Computed values

Compound  Symmetry  System  Functional  Remark  Result
monoclinic Al3Ga4N8Sc  Pm  -3% uniaxial strain along [100], other dimensions held  PET-OMat-S (machine-learned potential)  -  energy relative to the unstrained cell 10.29 meV/atom; uniaxial stress, positive in tension -9.558 GPa
orthorhombic C2NbSi2TiZr2  Pmm2  +1.6% biaxial strain in the (010) plane, other dimensions held  MACE-MPA-0 (machine-learned potential)  -  energy relative to the unstrained cell 6.336 meV/atom; mean in-plane stress, positive in tension 3.984 GPa
tetragonal Cs2HgO2  I4/mmm  +1% biaxial strain in the (001) plane  DFT-PBE  -  energy relative to the unstrained cell 0.275 meV/atom; mean in-plane stress, positive in tension 0.243 GPa
rhombohedral B2NP  R3m  +1.6% biaxial strain in the (11-20) plane, other dimensions held  DFT-PBEsol  -  energy relative to the unstrained cell 7.904 meV/atom; mean in-plane stress, positive in tension 8.948 GPa
LaScTa2O8  Cm  +1.5% uniaxial strain along [001], other dimensions held  SevenNet-0 (machine-learned potential)  -  energy relative to the unstrained cell 1.468 meV/atom; uniaxial stress, positive in tension 2.238 GPa
CdI2-type stannic selenide  -  +1% biaxial strain in the (0001) plane  vdW-DF  -  energy relative to the unstrained cell 1.711 meV/atom; mean in-plane stress, positive in tension 0.893 GPa
monoclinic Ga8S3Se5  Cm  -1.2% biaxial strain in the (100) plane  SevenNet-l3i5+D3(BJ) (machine-learned potential)  -  energy relative to the unstrained cell 2.711 meV/atom; mean in-plane stress, positive in tension -1.591 GPa
tetragonal Al5CuMoW  P4/mmm  +2.25% shear strain between [110] and [001]  EAM (force field)  -  energy relative to the unstrained cell 1.143 meV/atom; shear stress 1.006 GPa
tetragonal BaO6PbTi2  P4/mmm  +1% biaxial strain in the (110) plane  DFT-PBE  -  energy relative to the unstrained cell 2.552 meV/atom; mean in-plane stress, positive in tension 3.257 GPa
tetragonal Co3Fe2Ni3  P-4m2  -0.5% biaxial strain in the (001) plane  PET-OMat-S (machine-learned potential)  -  energy relative to the unstrained cell 0.323 meV/atom; mean in-plane stress, positive in tension -0.956 GPa
WCrGe2Si2  Amm2  -2% biaxial strain in the (100) plane  DFT-r2SCAN  -  energy relative to the unstrained cell 17.83 meV/atom; mean in-plane stress, positive in tension -11.11 GPa
monoclinic Ge3N8Si2Sn  Pm  -1.6% biaxial strain in the (001) plane  DFT-PBEsol  doubtful  energy relative to the unstrained cell 5.938 meV/atom
Ta3Ge2Si4  C2  -2% uniaxial strain along [100]  PET-OMat-S (machine-learned potential)  -  energy relative to the unstrained cell 5.489 meV/atom; uniaxial stress, positive in tension -5.961 GPa
monoclinic IrNi5Pt2Si8  Pm  +2.4% biaxial strain in the (001) plane  PET-MAD-S 1.6 (machine-learned potential)  -  energy relative to the unstrained cell 14.67 meV/atom; mean in-plane stress, positive in tension 7.229 GPa
monoclinic AlGa3In2N6  Pm  -0.75% biaxial strain in the (001) plane  DFT-PBE  -  energy relative to the unstrained cell 1.672 meV/atom; mean in-plane stress, positive in tension -2.618 GPa
SnGe2  P-6m2  +2% biaxial strain in the (0001) plane  DFT-PBE  -  energy relative to the unstrained cell 7.283 meV/atom; mean in-plane stress, positive in tension 2.144 GPa
hexagonal GeSi  P-6m2  +2.4% biaxial strain in the (10-10) plane  DFT (LDA)  -  energy relative to the unstrained cell 13.88 meV/atom; mean in-plane stress, positive in tension 4.302 GPa
monoclinic Cu7Zn  P2/m  +0.8% biaxial strain in the (001) plane  SevenNet-0 (machine-learned potential)  -  energy relative to the unstrained cell 0.924 meV/atom; mean in-plane stress, positive in tension 1.493 GPa
trigonal Ge5Si5Sn2  P3m1  +3% uniaxial strain along [11-20], other dimensions held  MACE-MPA-0 (machine-learned potential)  -  energy relative to the unstrained cell 7.201 meV/atom; uniaxial stress, positive in tension 3.105 GPa
delta′-niobium(III) nitride  -  +1.6% uniaxial strain along [0001]  PET-MAD-S 1.6 (machine-learned potential)  -  energy relative to the unstrained cell 4.845 meV/atom; uniaxial stress, positive in tension 9.282 GPa
tetragonal CdRbSb  P4/nmm  +1.2% biaxial strain in the (001) plane  rSCAN  -  energy relative to the unstrained cell 1.359 meV/atom; mean in-plane stress, positive in tension 0.530 GPa
orthorhombic Ge2O8SiZr  Cmmm  +1.6% biaxial strain in the (001) plane, other dimensions held  DFT-PBEsol  -  energy relative to the unstrained cell 6.362 meV/atom; mean in-plane stress, positive in tension 6.716 GPa
hexagonal N2NbTa  P-6m2  +2% biaxial strain in the (0001) plane  PET-OMAD-S (machine-learned potential)  -  energy relative to the unstrained cell 14.32 meV/atom; mean in-plane stress, positive in tension 10.60 GPa
Sn3S5Se  P3m1  +1.5% biaxial strain in the (0001) plane, other dimensions held  PBE+D3(BJ)  -  energy relative to the unstrained cell 4.646 meV/atom; mean in-plane stress, positive in tension 2.158 GPa